Simulation summary

When a Si substitutional on Ga (Si(Ga)) in GaAl2N3 [P3m1, No. 156] (substitution level 1/4) is calculated with DFT (PBEsol), the lattice constant a is 3.107 Å, the lattice constant c is 7.595 Å, the mean distance from the doped site to its 4 nearest neighbours is 1.783 Å and the change in volume per atom is -1.773 %.